First-principles data

Compound	Case	Theory	Remark	Result
polar orthorhombic Pca21 phase of Hf0.5Zr0.5O2 with selenium on 6.25% of the anion sites	fully relaxed, one Hf16Zr16O60Se4 special quasirandom structure (SQS), single-domain, x_1 along the long axis and x_3 along P, with P referenced to fluorite	HSE06	not checked against measurements	piezoelectric constant e33 -1.06 C/m2; piezoelectric constant e31 -1.58 C/m2; piezoelectric constant e32 -2.31 C/m2; piezoelectric constant e15 -0.42 C/m2; piezoelectric constant e24 0.46 C/m2
wurtzite GaN with Mg on 8.33% of the cation sites and Si on 8.33% of the cation sites	(0001) film at +2% biaxial strain, one quasi-random Ga40Mg4Si4N48 cell, single domain	LDA	not checked against measurements	piezoelectric constant e33 1.12 C/m2; piezoelectric constant e31 -0.28 C/m2; piezoelectric constant e15 -0.22 C/m2; e31,f -0.59 C/m2